Simulation summary

## SrIn₂S₄ (1 0 1) surface (Pnma, no. 62)
r²SCAN+rVV10 results
remark: perhaps lowered by a distortion
E_surf: 0.81 J/m^2

## Hf₆Fe₅Ir (Cmmm, no. 65)
r²SCAN results
formation energy: -0.31 eV per atom

## Y₄As₃ (I4̄3d, no. 220)
revTPSS results
total magnetic moment per atom: 0.00 μB/atom

## Mo₆Fe₃NiN₂ (1 1 1̄) surface (P2₁, no. 4)
r²SCAN results
E_surf: 2.69 J/m^2

## In7SbSe20 (Cm)
r²SCAN+rVV10 results
cell volume per atom: 28.1 Å³/atom

## LaPd₂Al₁₀ (Fmmm, no. 69)
MS2 results
theoretical density: 4.64 g/cm^3
DOS at EF: 0.38 per eV per atom

## ordered Hf₀.₂₅Zr₀.₇₅ (P6₃/mmc, no. 194)
RPBE results
remark: −0.63 eV and −0.84 eV on other faces
RPBE-calculated hydrogen adsorption energy ΔE_H*: -0.95 eV

## Ca₂IrO₄ (101̄0) surface (P6̄2m, no. 189)
RPBE results
RPBE-calculated adsorption energy E_ads for OH: -0.40 eV
RPBE-calculated adsorption energy E_ads for OOH: 2.71 eV
OH adsorption energy minus OOH adsorption energy using the RPBE functional: -3.112 eV

## PtSi₃P₂ (P1, no. 1)
r²SCAN results
formation energy: -0.44 eV per atom

## BiScS₃ (112̄6) surface (R3c, no. 161)
r²SCAN+rVV10 results
E_surf: 0.71 J/m^2

## GdAlO₃ perovskite (Pnma, no. 62)
HSE results
total magnetic moment per atom: 0.00 μB/atom

## Ba24CrTe15O72 (P3m1)
HSE results
calculated E_gap with SO coupling: 3.11 eV

## DyCu₄Al₈ (I4/mmm, no. 139)
r²SCAN results
cell volume per atom: 14.9 Å³/atom

## Mg₂HfTa₃N₆ (P6₃/mcm, no. 193)
r²SCAN results
formation energy: -1.52 eV per atom

## BaAu₂Zn₂ (I4/mmm, no. 139)
r²SCAN+rVV10 results
bulk modulus B: 68 GPa

## Ga₁₄AlVO₂₄ (P1, no. 1)
r²SCAN results
bulk modulus B: 183 GPa

## Sc₄Nb₃Sb(PO₄)₈(SO₄)₄ (P1, no. 1)
r²SCANh results
formation energy: -2.47 eV per atom

## HgSn₃SbP (P2₁/m, no. 11)
r²SCAN+rVV10 results
shear elastic modulus: 14 GPa
tensile modulus: 37 GPa

## TlBSe₃ (Cc, no. 9)
DD-r²SCANH with spin-orbit coupling results
calculated band gap: 1.67 eV

## Ta2Ge (Pnma), (210) surface
r²SCAN results
meta-GGA (r2SCAN) adsorption energy for *H: -1.16 eV
meta-GGA (r2SCAN) adsorption energy for *S: -3.26 eV
E_ads(H) − E_ads(S) (r2SCAN): 2.10 eV

## Zr3N2 (R-3c), no spin
r²SCAN results
formation energy: -1.58 eV per atom

## delafossite AgScO₂ (011̄2) surface
HSE06, as a correction to r²SCAN results
HSE06 electron affinity: 2.60 eV
HSE06 ionization potential: 6.15 eV

## AgCu₄Hg₈Ga₃S₁₆ (I4̄, no. 82)
r²SCAN results
formation energy: -0.38 eV per atom

## BiAsTe₃ (P2₁/m, no. 11)
r²SCAN+rVV10 results
bulk modulus B: 30 GPa